DFT results

formula & space group & theory & result \\
\hline
Mn₃Pd₄Ga & I4/mmm & r²SCAN & plasma frequency 3.88 eV; RMS Fermi velocity 5.29 ×10⁵ m/s; λ × ρ0 18.6 ×10⁻¹⁶ Ω m²; smallest principal plasma frequency 3.60 eV; ωp,max 4.02 eV; ρ × λ (best axis) 18.4 ×10⁻¹⁶ Ω m² \\
La₂CoPd₃As₄ & P4̄m2 & r²SCAN & plasma frequency 3.04 eV; RMS Fermi velocity 5.17 ×10⁵ m/s; λ × ρ0 29.0 ×10⁻¹⁶ Ω m²; smallest principal plasma frequency 1.72 eV; ωp,max 3.52 eV; ρ × λ (best axis) 21.6 ×10⁻¹⁶ Ω m² \\
TaFeIrZn & F4̄3m & r²SCAN & plasma frequency 1.91 eV; RMS Fermi velocity 1.63 ×10⁵ m/s; λ × ρ0 26.0 ×10⁻¹⁶ Ω m² \\
TaMo₅ & C2/m & r²SCAN & plasma frequency 7.12 eV; RMS Fermi velocity 8.10 ×10⁵ m/s; λ × ρ0 8.30 ×10⁻¹⁶ Ω m²; smallest principal plasma frequency 6.92 eV; ωp,max 7.28 eV; ρ × λ (best axis) 8.06 ×10⁻¹⁶ Ω m² \\
Zr₃Mn₂Ag & P4/mmm & r²SCAN & plasma frequency 4.65 eV; RMS Fermi velocity 4.66 ×10⁵ m/s; λ × ρ0 11.3 ×10⁻¹⁶ Ω m²; smallest principal plasma frequency 4.13 eV; ωp,max 4.89 eV; ρ × λ (best axis) 10.0 ×10⁻¹⁶ Ω m² \\
Pd3Pb2S2 & R-3m & r²SCAN & plasma frequency 1.77 eV; RMS Fermi velocity 3.14 ×10⁵ m/s; λ × ρ0 64.3 ×10⁻¹⁶ Ω m²; smallest principal plasma frequency 1.61 eV; ωp,max 2.05 eV; ρ × λ (best axis) 55.7 ×10⁻¹⁶ Ω m² \\
PrPdAl & P6̄2m & r²SCAN & plasma frequency 3.23 eV; RMS Fermi velocity 3.81 ×10⁵ m/s; λ × ρ0 19.2 ×10⁻¹⁶ Ω m²; smallest principal plasma frequency 2.58 eV; ωp,max 4.24 eV; ρ × λ (best axis) 11.4 ×10⁻¹⁶ Ω m² \\
CaPdZn & C2/m & r²SCAN & plasma frequency 4.83 eV; RMS Fermi velocity 6.80 ×10⁵ m/s; λ × ρ0 15.0 ×10⁻¹⁶ Ω m²; smallest principal plasma frequency 4.10 eV; ωp,max 5.38 eV; ρ × λ (best axis) 12.4 ×10⁻¹⁶ Ω m² \\